4H-ZnS, n-type conduction by HSE06 with spin–orbit coupling -> Seebeck coefficient at 600 K and a carrier concentration of 1e+18 cm⁻³ -380 μV/K, Seebeck coefficient at 600 K and a carrier concentration of 1e+20 cm⁻³ -63 μV/K
NaBaP in P-62m, at 300 K by r2SCAN+rVV10 -> median heat-carrier MFP 31 nm, median v$_{g}$ of heat-carrying phonons 2.2 km s⁻¹, median heat-carrier lifetime 13 ps
Mo in Im-3m by DFT (r2SCAN) -> mean Mo on-site force constant 221 N/m
CuInGa$_{4}$Se$_{8}$ in No. 111 by r2SCAN+rVV10 (remark: without LO-TO splitting) -> highest-frequency Γ mode without LO–TO splitting 286 cm^-1
Ca6PdO8 in Fm-3m, at 300 K by DFT (r2SCAN) -> lattice thermal conductivity 12 W m⁻¹ K⁻¹, lattice contribution to thermal conductivity in the isotopically pure limit 13 W m⁻¹ K⁻¹, phonon thermal conductivity κ$_{ph}$ in grains of size 100 nm 7.1 W m⁻¹ K⁻¹, lattice thermal diffusivity (D$_{lat}$) 5.1 mm²/s, C$_{V}$ per unit volume 2.41 MJ/(m³ K), heat-capacity-weighted mean anharmonic linewidth relative to frequency (%) 1.3
Li$_{2}$AlO(BO$_{3}$) in No. 14, at a temperature of 600 K by DFT (r2SCAN) -> a-axis lattice thermal conductivity 3.1 W m⁻¹ K⁻¹, κ$_{L}$ along b 4.7 W m⁻¹ K⁻¹, κ$_{L}$ along c 3.6 W m⁻¹ K⁻¹
Zn$_{3}$BeSe$_{4}$ in No. 121 by DFT (r2SCAN) -> percent expansion of the a axis for 1% volume expansion 0.33, percent expansion of the c axis for 1% volume expansion 0.33
HoVB$_{4}$ in No. 55 by DFT (PBEsol) -> Tc for a Coulomb pseudopotential of 0.10 with 4f moments neglected 0.00 K, Tc for a Coulomb pseudopotential of 0.16 with 4f moments neglected 0.00 K
SrIn$_{2}$N$_{2}$ in No. 194 by DFT (r2SCAN) -> wavenumber ν̃ of the most intense IR line 368 cm^-1, infrared intensity I$_{IR}$ of the strongest IR-active phonon 3626 km/mol, ΣI_IR 5684 km/mol, maximum polar-mode LO frequency ω$_{LO}$ 515 cm^-1
SbSe in No. 44 by HSE06 with spin–orbit coupling -> Seebeck tensor component S$_{cc}$ at 300 K without doping 89 μV/K, Seebeck tensor component S$_{cc}$ at 600 K without doping 47 μV/K, Seebeck tensor component S$_{cc}$ at 900 K without doping 20 μV/K
MgZnSe$_{2}$ in No. 31, at a temperature of 300 K by r2SCAN+rVV10 -> frequency at 50% cumulative lattice thermal conductivity for 100 nm grains 64 cm^-1, frequency at 90% cumulative lattice thermal conductivity for 100 nm grains 116 cm^-1
Sr2InTaO6 in Fm-3m by DFT (r2SCAN) (remark: has imaginary modes) -> high-frequency relative permittivity 4.05, refractive index 2.01, optical anisotropy Δn 0.000, normal-incidence reflectance below the band gap 0.113, electronic polarizability 16.4 Å³ per formula unit, maximum polar-mode LO frequency ω$_{LO}$ 781 cm^-1
Ca$_{2}$ZnO$_{3}$ in No. 71, n-type conduction by r2SCAN with spin–orbit coupling -> max. power factor/τ (T = 300 K) 2.5 ×10¹⁰ W/(m K² s), max. power factor/τ (T = 600 K) 7.0 ×10¹⁰ W/(m K² s), max. power factor/τ (T = 900 K) 13 ×10¹⁰ W/(m K² s)
YTa$_{7}$O$_{19}$ in No. 188, at a temperature of 300 K by DFT (r2SCAN) -> a-axis lattice thermal conductivity 1.6 W m⁻¹ K⁻¹, κ$_{L}$ along b 1.6 W m⁻¹ K⁻¹, κ$_{L}$ along c 3.3 W m⁻¹ K⁻¹
KGd(SeO$_{4}$)$_{2}$ in No. 164 by DFT (r2SCAN) (remark: has imaginary modes; without LO-TO splitting) -> highest-frequency Γ mode without LO–TO splitting 976 cm^-1
LaP$_{5}$ in No. 11 by r2SCAN with spin–orbit coupling (remark: The undoped crystal's own electrons and holes change the coefficient by 10 μV/K or more up to 10¹⁸ per cm³ at 300 K, up to 10¹⁹ at 600 K and up to 10²⁰ at 900 K, and the second set's often at heavier doping and lower temperature too. Those values, of which some even have their sign reversed, hang on the gap, and on giving electrons and holes the same relaxation time. r2SCAN usually makes a gap too narrow. HSE06 gives these bands a gap of 0.61 eV) -> S (undoped, 300 K) -21 μV/K, S (undoped, 600 K) -43 μV/K, S (undoped, 900 K) -42 μV/K